DFT results

SevenNet-0+D3(BJ) (machine-learned potential) run on La2Y3ScO9 (P3m1) finished: C11 = 151.2 GPa, C12 = 194.8 GPa, C13 = 95.11 GPa, C33 = 147.5 GPa, C44 = 51.54 GPa
HSE06 run on scandium aluminate (No. 167) (remark: doubtful: the cell is unstable against strain in DFT) finished: C11 = 156.7 GPa, C12 = 477.5 GPa, C13 = 92.63 GPa, C33 = 339.0 GPa, C44 = 108.4 GPa
SevenNet-0 (machine-learned potential) run on Mn3FeNi4 (I4/mmm) (remark: doubtful: it relaxed to a cell whose proportions differ from the given one's by over 8%) finished: C11 = 192.7 GPa, C12 = 81.44 GPa, C13 = 143.3 GPa, C33 = 149.9 GPa, C44 = 65.57 GPa
r²SCAN run on Ag2InGaSe4 (No. 82) finished: C11 = 48.09 GPa, C12 = 39.26 GPa, C13 = 10.94 GPa, C33 = 22.30 GPa, C44 = -3.04 GPa
PET-OMat-S (machine-learned potential) run on Pt7In (No. 225), on the lattice of Hg7In finished: C11 = -32.47 GPa, C12 = -30.70 GPa, C44 = -19.00 GPa
r²SCAN run on CsCuBr2I (No. 139), on the lattice of CsAgBr2I finished: C11 = 25.48 GPa, C12 = 3.55 GPa, C13 = 4.05 GPa, C33 = 31.21 GPa, C44 = 5.24 GPa
MACE-MPA-0 (machine-learned potential) run on HgVF6 (No. 148) finished: C11 = 16.23 GPa, C12 = 11.27 GPa, C13 = 11.65 GPa, C33 = 26.38 GPa, C44 = 0.26 GPa
MACE-MPA-0 (machine-learned potential) run on Hf4RuN4 (No. 87) finished: C11 = 187.6 GPa, C12 = 180.3 GPa, C13 = 92.30 GPa, C33 = 399.3 GPa, C44 = 89.73 GPa
HSE06+D3 run on InSeBr (P63mc) (remark: doubtful: the cell is unstable against strain in DFT) finished: C11 = 42.68 GPa, C12 = 52.74 GPa, C13 = 6.40 GPa, C33 = 17.73 GPa, C44 = 3.60 GPa
PBEsol run on Sr2AsF (No. 166) (remark: doubtful: the cell is unstable against strain in DFT) finished: C11 = 55.62 GPa, C12 = 38.87 GPa, C13 = 22.28 GPa, C33 = 33.32 GPa, C44 = 19.28 GPa
PBEsol run on TaPd2In (No. 123) (remark: doubtful: the cell is unstable against strain in DFT) finished: C11 = 144.6 GPa, C12 = 173.0 GPa, C13 = 141.2 GPa, C33 = 180.4 GPa, C44 = 46.55 GPa
PET-OMat-S (machine-learned potential) run on ZrTaGa4 (No. 191) (remark: doubtful: the cell is unstable against strain in DFT) finished: C11 = 98.70 GPa, C12 = 131.3 GPa, C13 = 93.81 GPa, C33 = 151.6 GPa, C44 = 55.92 GPa
MACE-MPA-0 (machine-learned potential) run on CaBi2S4 (No. 97) finished: C11 = 33.23 GPa, C12 = 41.95 GPa, C13 = 10.71 GPa, C33 = 99.76 GPa, C44 = -33.59 GPa
MACE-MPA-0 (machine-learned potential) run on ordered PdSi1.5Ge0.5 (No. 224) finished: C11 = 146.9 GPa, C12 = 111.0 GPa, C44 = 0.00 GPa
PBEsol run on silver aluminum selenide (No. 140) (remark: doubtful: the cell is unstable against strain in DFT) finished: C11 = -116.2 GPa, C12 = 225.1 GPa, C13 = 36.57 GPa, C33 = 136.0 GPa, C44 = -4.10 GPa
PBEsol run on BaInAlF6 (No. 149) (remark: doubtful: the cell is unstable against strain in DFT) finished: C11 = 48.00 GPa, C12 = 70.00 GPa, C13 = 15.01 GPa, C33 = 19.29 GPa, C44 = 3.89 GPa
PET-OMat-S (machine-learned potential) run on TiRhAgAl (No. 119) (remark: doubtful: the cell is unstable against strain in DFT) finished: C11 = 137.0 GPa, C12 = 183.8 GPa, C13 = 114.8 GPa, C33 = 207.0 GPa, C44 = 19.56 GPa
PBEsol run on NaGaS2 (No. 122), on the lattice of AgGaS2 finished: C11 = 82.26 GPa, C12 = 69.15 GPa, C13 = 66.23 GPa, C33 = 71.02 GPa, C44 = -35.08 GPa
MACE-MPA-0 (machine-learned potential) run on Ti6CoNi (No. 187) finished: C11 = 86.42 GPa, C12 = 165.5 GPa, C13 = 104.6 GPa, C33 = 213.1 GPa, C44 = 14.63 GPa
PET-MAD-S 1.6 (machine-learned potential) run on KAgC2N2 (R-3m) finished: C11 = 11.33 GPa, C12 = 6.55 GPa, C13 = 14.24 GPa, C33 = 74.20 GPa, C44 = -0.68 GPa
PET-OMat-S (machine-learned potential) run on NiAuPd3Al (No. 187) finished: C11 = 240.5 GPa, C12 = 154.5 GPa, C13 = 85.63 GPa, C33 = 293.6 GPa, C44 = -1.16 GPa
PBEsol run on LiH3N3C3S3Cl (No. 160) (remark: doubtful: the cell is unstable against strain in DFT) finished: C11 = 14.03 GPa, C12 = 48.75 GPa, C13 = 5.03 GPa, C33 = 15.23 GPa, C44 = -0.98 GPa
PBEsol run on Pb3HgS4 (P-43m) (remark: doubtful: the cell is unstable against strain in DFT) finished: C11 = 45.64 GPa, C12 = 42.00 GPa, C44 = -15.13 GPa
PBEsol run on MgCoPt2B (No. 123) (remark: doubtful: the cell is unstable against strain in DFT) finished: C11 = 399.5 GPa, C12 = 102.5 GPa, C13 = 100.8 GPa, C33 = 332.6 GPa, C44 = 67.75 GPa